crystal  functional  highest phonon at Γ with LO-TO splitting [cm⁻¹]
portlandite CaO2H2  PBE0  3883